With HSE06, we obtain for H_i in a-In-Ga-Zn-O (In:Ga:Zn = 2:1:1) (171-atom cell, configuration 8, Fermi energy at the conduction band edge, ½H<sub>2</sub> reference) (remark: a learned potential made the glass; the activation energy is too high, to judge by measurements) a ΔE<sub>f</sub>(min) + ΔE<sub>m</sub>(long-range) for charge state +1 of 0.09 eV.

With DD-PBE0, we obtain for interstitial H in amorphous In-Zn-O with an In/Zn atomic ratio of 1/2 (156-atom cell, configuration 3, Fermi energy at the conduction band edge, ½H<sub>2</sub> reference) (remark: a learned potential made the glass; the activation energy is too high, to judge by measurements) a ΔE<sub>f</sub>(min) + ΔE<sub>m</sub>(long-range) for charge state +1 of 0.24 eV.